First-principles data

clean (100)-oriented TiN surface, bis(1-dimethylamino-2-propoxo)copper adsorbed on a full inhibitor layer of aniline (bound by aniline → C6H6N* + ½ H2; 4.5 per nm²), less one molecule per cell,, 1.78 nm² of surface per supercell by r2SCAN+rVV10 (remark: its electronic state is in doubt) -> shortest distance from the molecule's Cu to an inhibitor's H 2.49 Å, height of the precursor's Cu above the undisturbed layer's top heavy atom 2.5 Å, net Bader charge of the adsorbed molecule 0.01 e